First-principles data

formula & symmetry & method & energy relative to the composition-weighted average of Ag2TeS3 and Ag2SeS3 in their Cc forms [meV/atom] \\
\hline
triclinic Ag4S6SeTe & No. 1 & DFT-r2SCAN & 2.112 \\